Calculated properties

Q: What does DFT-r2SCAN give for Ge at the N position (Ge_{N}) in beta-Si₃N₄ (3-coordinate N site, mean N–Si bond length 1.73 Å, spin-only moments 1 μB (charge +2) and 0 μB (charge +1)) (remark: one charge is never the lowest (negative U); one charge would lose its carrier to a band)?
A: The mass-weighted displacement ΔQ between the charge states (+2/+1) is 1.19 amu^½ Å and the largest displacement of an atom between the charge states (+2/+1) is 0.09 Å.

Q: What does PBE0-D3(BJ) give for the gas-phase reaction Rh(MeCp)(CO)2 → Rh(MeCp)(CO) + CO?
A: The Rh-C distance to the leaving ligand in the reactant is 1.849 Å, the total Wiberg-Mayer bond order to the leaving ligand is 1.02, the relaxed force constant of the bond that breaks is 332 N/m, the Bader charge on the leaving ligand in the reactant is -0.15 e and the electronic dissociation energy to unrelaxed fragments is 254 kJ/mol.